Calculated properties

crystal & case & functional & remark & effect of solute on work of separation, per solute atom, Rice-Wang (positive = cohesion-enhancing, negative = embrittling), ground-state solute site on either fracture surface [eV] \\
\hline
Cu (fcc) sigma-3 (112)[1-10] symmetric tilt grain boundary containing Fe & A = 0.63 nm² per solute & RPBE & only its sign in r2SCAN was checked against measurements & -0.02 \\